Computed values

* Sc₂C₃N₆ [R-3c, rhombohedral], lead on the scandium site, 1 out of 8: TASK total magnetic moment per cell 1 μ_B, largest local spin magnetic moment μ_spin 0.189 μ_B
* bandylite (H₄CuBO₄Cl), germanium on the boron site, 1 out of 4: WC total magnetic moment per cell 3 μ_B, largest local spin magnetic moment μ_spin 0.544 μ_B